DFT results

## Fe3InO6 (P-3m1)
r2SCAN+rVV10 results
maximum local magnetic moment: 3.92 Bohr magnetons
magnetisation μ_0M: 0.00 T
ferromagnetic stabilization energy relative to the lowest competing magnetic order: -305 meV per magnetic atom

## SrCaVWO6 (P-1)
HSE results
total magnetic moment per atom: 0.0 μB/atom

## ScCuO (R3)
r²SCAN results
energy above the lowest-energy combination of other phases: 101 meV/atom

## AcRhO3 (Pm-3m)
r²SCAN results
first-step weight loss due to O2 release: 6.3 %